non-crystalline In–Ga–Zn oxide with [In]:[Ga]:[Zn] = 1:3:2, In atom (neighbours O at 2.10, 2.19, 2.24, 2.26 and 2.60 Å; nearest metal Ga at 2.99 Å; 2.18 Å from the defect) at an O vacancy holding one H (charge 0; as H on metal; the missing O was bonded to 1 In and 3 Ga; nearest metals Ga at 1.7 Å, In at 2.2 Å, Ga at 2.3 Å, Ga at 2.4 Å and Ga at 3.0 Å) by LAK on r2SCAN geometries (remark: not checked against measurements; a learned potential made the glass; the isotropic part lacks core polarization; this form is never the stable one in HSE06) -> isotropic ¹¹⁵In hyperfine coupling 1475 MHz, principal ¹¹⁵In hyperfine value (smallest in size) 1412 MHz, principal ¹¹⁵In hyperfine value (middle in size) 1415 MHz, principal ¹¹⁵In hyperfine value (largest in size) 1598 MHz
TiN(100) (clean surface), inhibitor layer of ethanethiol (bound by EtSH → C2H5S* + ½ H2), 1.78 nm² cell, 0.6 molecules per nm² by r2SCAN+rVV10 -> mean length of the S-Ti bonds to the surface 2.65 Å, mean Bader charge of a molecule's largest adsorbed fragment -0.62 e, change in the cell's dipole moment from the uninhibited surface (positive if its positive end points outward) -0.27 e Å
bare rutile SnO2(110), surface Sn atom (bonded to 6 O; 1.2 Å below the surface's top heavy atom; one of 6 alike) by HSE06 ΔSCF on r2SCAN+rVV10 geometries (remark: its lab check passed, but had no case like this) -> core-level Sn 3d5/2 binding-energy shift (relative to the substrate's own line) -0.64 eV
gas-phase dissociative ionization e⁻ + GaMe3(AsH3) → GaMe3⁺ + AsH3 + 2 e⁻ by PBE0-D3(BJ)//ωB97X-D3(BJ) (remark: not checked against measurements) -> thermochemical threshold energy at 0 K 8.71 eV
HF on 1L h-BN, free-standing, coverage 0.74 per nm², intact by RPA@PBEsol//r2SCAN+rVV10 (remark: not checked against measurements) -> adsorption energy (negative if bound) -0.12 eV
GaN(0001) with OH and H₂O coadsorbed in a 3:1 ratio and occupying all top-layer Ga sites, band of the O-H stretch of hydrogen-bonded OH2 bonded to Ga (the 2nd highest in wavenumber of 5 such; one mode per cell), 1.0 nm² cell by rev-vdW-DF2 (remark: not checked against measurements; the slab has an unscreened polarization field) -> infrared intensity (per cell, field normal to the surface) 3.2 km/mol
GaAl7N8 (space group Cm), C on N's site, an ordered alloy, on the 2a site with 3 Al + 1 Ga neighbours at a mean 1.91 Å, with the pure elements as reservoirs by rev-vdW-DF2 with HSE06 band edges (remark: not checked against measurements) -> formation energy with Fermi level in mid gap 3.84 eV, most stable charge with Fermi level in mid gap -1 e
a single Ag adatom on Si(100)-(2×1), with one H on each dimer atom by transition-state theory on PBEsol with r2SCAN+rVV10's prefactor (remark: the same calculation in r2SCAN+rVV10 missed its lab check on barriers; it lies within the top layers, so is no ordinary adatom) -> rate per path of hopping in the second easiest direction (25 °C) 0.23 s⁻¹, rate per path of hopping in the second easiest direction (100 °C) 86 s⁻¹, rate per path of hopping in the second easiest direction (250 °C) 74000 s⁻¹, rate per path of hopping in the second easiest direction (400 °C) 3.1e+06 s⁻¹
isolated Ru adatom on W(110) with 25% Au in the top layer by transition-state theory on RPBE with r2SCAN+rVV10's prefactor (remark: not checked against measurements; the adatom is metastable, as it's lower once it enters or rearranges the surface; the added element's arrangement is assumed; the prefactor is assumed, and may be tenfold off) -> rate per path of exchange with a surface atom (25 °C) 0.18 s⁻¹, rate per path of exchange with a surface atom (100 °C) 83 s⁻¹, rate per path of exchange with a surface atom (250 °C) 88000 s⁻¹, rate per path of exchange with a surface atom (400 °C) 4.2e+06 s⁻¹
gas-phase reaction HfCl3(NEt2) → HfCl3(NHEt) + C2H4 by transition-state theory on ωB97M(2)//PBE0-D3(BJ) (remark: not checked against measurements) -> log10 of the high-pressure rate constant in s⁻¹ (200 °C) -23.1, log10 of the high-pressure rate constant in s⁻¹ (300 °C) -16.7, log10 of the high-pressure rate constant in s⁻¹ (400 °C) -12.2
La- and Mo-codoped o-HfO₂ (Pca2₁), La at 6.25% and Mo at 3.12% of the cation sublattice, stress-free, one quasi-random Hf29La2MoO64 cell, single domain, axis 1 the long one and 3 along the polarization as counted from fluorite by GGA-PBEsol (remark: not checked against measurements) -> piezoelectric constant d33 -2.4 pm/V, piezoelectric constant d31 -5.0 pm/V, piezoelectric constant d32 -1.7 pm/V, piezoelectric constant d15 -3.3 pm/V, piezoelectric constant d24 8.2 pm/V, piezoelectric constant d33,f of a clamped film (along c) -4.47 pm/V
Mo(110)–amorphous Al₂O₃–Mo(110) junction with O added at an areal density of 6.2 nm⁻², added N atom (bonded to 1 Al at 1.87 Å and 3 Mo at 2.01 to 2.11 Å; 1.3 Å outside the electrode's outer plane) at interstitial N (1.3 Å outside the electrode's outer plane) in a stack by r²SCAN (remark: one small model of the interface; the stack has a lower, rebuilt form; includes a wider rearrangement of the stack) -> Bader charge of N (ground state) -1.57 e
interstitial oxygen just below the Al/Rh-terminated (110) surface of RhAl, the most weakly bound atom of an adsorbed layer of 5.3 O atoms/nm² (4 per cell), with the others left on the surface, most stable site up to 2.15 Å deep by rev-vdW-DF2 (remark: this method missed its lab check on pure metals) -> energy relative to O on the surface 2.13 eV
BH₂OC(CF₃)(CHC(CF₃)(O))* on Ir(111) by rev-vdW-DF2 (remark: a bond is so stretched that an adsorbate may be little more than its pieces; some starts fell apart, so it may be short-lived) -> longest O-C bond length within the adsorbate 1.49 Å, longest C-C bond length within the adsorbate 1.54 Å, longest C-F bond length within the adsorbate 1.36 Å
non-crystalline In–Ga–Zn oxide with [In]:[Ga]:[Zn] = 4:2:3, O atom (neighbours Zn at 1.89 Å (which has 4 O), In at 2.04 Å (5 O), In at 2.05 Å (5 O)), defect-free, quenched sample 3, 1 eV broadening, energy scale calibrated to ZnO's measured peak by LAK with a full core hole on r2SCAN geometries (remark: not checked against measurements; a learned potential made the glass) -> peak cross-section of the O K-edge absorption (1st of 4 peaks) 0.76 Mb, peak cross-section of the O K-edge absorption (2nd of 4 peaks) 0.84 Mb, peak cross-section of the O K-edge absorption (3rd of 4 peaks) 0.69 Mb, peak cross-section of the O K-edge absorption (4th of 4 peaks) 0.36 Mb
CHCHC adsorbed on Mo(321) by r2SCAN+rVV10//rev-vdW-DF2 (remark: the same calculation in rev-vdW-DF2 missed its lab check) -> formation energy (against CH4(g) and H2(g)) 2.13 eV
amorphous In-Ga-Zn oxide (In:Ga:Zn = 1:1:4), In atom (bonded to 5 O; 2.57 Å from the defect) at interstitial H (charge +1; as a hydroxyl; nearest metals Zn at 2.5 Å, In at 2.6 Å, Ga at 2.7 Å, In at 2.8 Å and Zn at 2.9 Å) by r²SCAN (remark: such values missed their lab check, which had only other elements; a learned potential made the glass) -> quadrupole coupling C_Q of ¹¹⁵In -237 MHz, field-gradient asymmetry η 0.07
surface reaction MoO₂Cl₂* + SiCl₃* ⟶ MoO₂Cl* + SiCl₄* on the Si-terminated tetragonal MoSi₂(112) slab by rev-vdW-DF2 (remark: this method missed its lab check; further bonds break past the saddle) -> activation barrier from the separately adsorbed reactants 1.56 eV
the aqueous cleavage of the Si-Si bond of Si(OH)3-SiH3 (a cluster model of silicon) by OH⁻, 3 further explicit waters, etchant at 1 mol/L, associative path by DLPNO-CCSD(T)/CBS//B3LYP-D4 plus ωB97M-V/SMD solvation (remark: this method missed its lab check) -> Gibbs energy of the reactant complex relative to the separated reactants (25 °C) -14.2 kJ/mol, Gibbs energy of the first transition state relative to the separated reactants (Si-O forms and H transfer, 25 °C) 37.2 kJ/mol, Gibbs energy of the first intermediate relative to the separated reactants (adduct, 25 °C) 13.7 kJ/mol, Gibbs energy of the second transition state relative to the separated reactants (Si-Si breaks, 25 °C) 20.6 kJ/mol, Gibbs energy of the second intermediate relative to the separated reactants (with the bond broken and a new group on the center, 25 °C) -18.5 kJ/mol, Gibbs energy of the third transition state relative to the separated reactants (H transfer, 25 °C) -11.1 kJ/mol
α-AlF3 (space group R-3c), interstitial Cr by r2SCAN with HSE06 band edges (remark: a lower state may be missing; a charge may not be stable; the guest may have taken a host atom's site) -> lowest stable charge -2 e
amorphous oxide of In and Zn in the atomic ratio 1:3, Zn atom (bonded to 4 O; 2.54 Å from the defect) at interstitial H (charge -1; as a hydroxyl; nearest metals Zn at 2.3 Å, Zn at 2.4 Å, Zn at 2.5 Å, Zn at 2.7 Å and Zn at 2.9 Å) by HSE06 on r2SCAN geometries (remark: such values missed their lab check; a learned potential made the glass; it may ionize in a larger cell; metals trap two of the electrons, and in HSE06 such forms are almost never as stable as charge +1; includes a lasting rearrangement of the glass) -> quadrupole coupling C_Q of ⁶⁷Zn -20.7 MHz
amorphous Si3N4 with 4.3 NH2 and 4.3 NH per nm², inhibitor layer of trimethoxy(phenyl)silane (bound by SiPh(OMe)3 + H* → SiC8H11O2* + CH4O), 1.16 nm² cell by rev-vdW-DF2//r2SCAN+rVV10 (remark: r2SCAN+rVV10 missed its lab check on layers' densities and losses; one patch of a glass that a learned potential made; the slab has a lower form; this layer may not form) -> reaction energy per added molecule (from 0 to 0.9 per nm²) -0.42 eV, reaction energy per added molecule (from 0.9 to 1.7 per nm²) -0.29 eV, reaction energy per added molecule (from 1.7 to 2.6 per nm²) 0.70 eV
gaseous CH2C(O)OH by ωB97M-V//ωB97X-D3(BJ) (remark: not checked against measurements) -> adiabatic ionization energy (the cation is rearranged) 8.15 eV
SiMe3(NHSiMe3) adsorbed on hydroxylated bixbyite Y2O3(111), with 3.1 bridging OH per nm², coverage 0.52 per nm², intact by rev-vdW-DF2//r2SCAN+rVV10 (remark: not checked against measurements) -> adsorption energy (negative if bound) -0.81 eV
exchange reaction H₃PO₄ + [Sb(OH)₄]⁻ ⇌ H₂O + [Sb(HPO₄)(OH)₂(H₂O)]⁻ in aq. solution, ligand, in any protonation state: phosphate by r2SCAN-D4/SMD//B3LYP-D4 with no outer waters (remark: not checked against measurements, and ωB97M-V/SMD's mean absolute error on binding constants is 8.1 log units) -> log10 of the equilibrium constant at 25 °C 14.0
trititanium aluminide (space group P6₃/mmc, #194), antisite mixing between the sublattices, long-range order parameter 0.75, where 1 is ordered and 0 random, atoms at rest, averaged over directions by LDA + Kubo-Greenwood on PBEsol geometries (remark: not checked against measurements; unreliable and perhaps mostly an artifact, as the method gives even the perfect crystal a sizable resistivity; the host has few or slow carriers, so it may be off severalfold) -> residual resistivity 183 μΩ cm
gas-phase DEA channel Ir(PF₃)₃ + e⁻ → Ir(PF₃)₂ + PF₃⁻ by PBE0-D3(BJ)//ωB97X-D3(BJ) (remark: not checked against measurements) -> thermochemical threshold energy at 0 K 2.21 eV
a 5-atom Au cluster on a free monolayer of MoS2, with one top S in 16 missing, lowest form found, unreacted with the surface by rev-vdW-DF2 (remark: the same calculation in r2SCAN+rVV10 missed its lab check; each separated part has a vacancy of its own) -> binding energy per atom against isolated adatoms (positive if bound) -0.37 eV, energy to detach one atom as an isolated adatom -0.14 eV, energy to split into adsorbed clusters of 3 and 2 atoms -0.22 eV
amorphous SiO₂ with 4.1 OH groups/nm², Al atom (bonded to 3 N, and to O of the surface) of intact adsorbed Al(NMe2)3, coverage 0.69 per nm² by PBEsol ΔSCF on r2SCAN+rVV10 geometries (remark: not checked against measurements; one small patch, and a learned potential made the glass; the surface is metastable, as it has a lower form; at best metastable, as a reacted form is lower) -> core-level Al 2p3/2 binding-energy shift (relative to Al bonded to 3 N in gaseous Al(NMe2)3) 0.64 eV
Ni(dmap) adsorbed on Ni/Si-terminated NiSi(111), dmap: 1-dimethylamino-2-propoxide by rev-vdW-DF2 -> longest C-N bond length within the adsorbate 1.50 Å
exchange reaction TiBr₄(g) + BCl₃(g) → TiBr₃Cl(g) + BBrCl₂(g) by ωB97M-V//ωB97X-D3(BJ) (remark: not checked against measurements) -> transition-state enthalpy at 298 K (relative to the separated reactants, singlet path, step 2 of 2) 46.2 kJ/mol
monoclinic HfO2 (space group P21/c), Si on Hf's site, net spin 1 μB at charge -1 and 0 μB at charge -2 by r²SCAN (remark: the host also self-traps holes; from an extrapolated curve; such barriers missed their lab check, and real ones can be far lower) -> classical capture barrier from the configuration-coordinate curves (hole capture at charge -2) 2.23 eV